Computed values

NbP$_6$O$_{12}$ (R$\bar{3}$), +2.4% biaxial strain parallel to (0001) by rev-vdW-DF2 => density of states within about 0.4 eV of the Fermi energy 0.286 states/eV per atom, E$_{strain}$ 1.083 meV/atom, average in-plane stress (tensile positive) 0.779 GPa
BaAl$_2$ZrO$_6$ (I$\bar{4}$2m) by PBEsol => direction-averaged hole mass m$_h$ (harmonic mean) 0.984 mₑ
Ag$_4$Pb (R$\bar{3}$m) by r2SCAN => lowest zone-center optical phonon frequency (negative if imaginary) 24.33 cm⁻¹
HfTaS₂Se₂ (C2/m), -1.5% biaxial strain in the (100) plane by LDA => density of states within about 0.2 eV of the Fermi energy 0.344 states/eV per atom
RbGaAsH (P6$_3$mc), in the RbAlAsH lattice by MACE-MPA-0+D3(BJ) (machine-learned potential) => arithmetic mean of the Voigt and Reuss shear moduli 20.44 GPa, Young's modulus (Voigt–Reuss–Hill average) 51.43 GPa, second-order elastic constant C$_{11}$ 66.71 GPa, second-order elastic constant C$_{12}$ 29.61 GPa, second-order elastic constant C$_{13}$ 18.96 GPa, second-order elastic constant C$_{33}$ 54.17 GPa
TiO2 (Ama2), on the lattice of GeO2 by optB88-vdW (remark: doubtful) => conduction-band effective mass 1.50 mₑ; vs lab value: unstrained TiO2 (anatase, I41/amd): electron mass = 1 m_e (approximate)
MoVSSe3 (P3m1) by rev-vdW-DF2 => average volume per atom 19.2 A^3/atom
ZnHg$_2$S$_2$Se (C2) by r2SCAN+rVV10 (remark: doubtful) => conduction-band effective mass 0.49 mₑ
CdZn$_4$O$_5$ (I4/mmm), +2% biaxial strain parallel to (001) by r2SCAN => E$_{strain}$ 4.996 meV/atom, average in-plane stress (tensile positive) 3.629 GPa
Ti$_3$Mo$_5$ (P4/mmm), +1.2% biaxial strain parallel to (110) by r2SCAN => relative change in the (110) interplanar spacing -1.374 %
Ti$_3$Pt$_4$Bi$_4$ (I$\bar{4}$2m) by HSE06 => formation enthalpy -0.67 eV per atom
Ga$_5$NAs$_3$Bi (R3m) by r2SCAN => density of states within about 0.2 eV of the Fermi energy 0.079 states/eV per atom